{"compound": "CrRhPtPd", "space_group": "No. 99", "system": "Ti_Cr defect, 1-in-8 replacement", "method": "PBEsol", "cell length a [Å]": 2.692, "lattice parameter c [Å]": 7.618, "average distance from the dopant site to its 12 nearest neighbors [Å]": 2.663, "relative change in mean atomic volume [%]": 0.924}
{"compound": "Hf2MnIr(110) slab", "space_group": "No. 123", "system": "4.5 Å thick film", "method": "r2SCAN", "net spin moment [μ_B/atom]": 0.65}
{"compound": "Hf2Ti2Cr3N7", "space_group": "No. 160", "method": "N12", "remark": "doubtful: it includes the strain energy of another functional's geometry", "formation energy from the elements [eV atom⁻¹]": -1.07}
{"compound": "SrAuP", "space_group": "No. 187", "method": "HSE06", "remark": "doubtful: it includes the strain energy of another functional's geometry", "formation energy from the elements [eV atom⁻¹]": -0.94}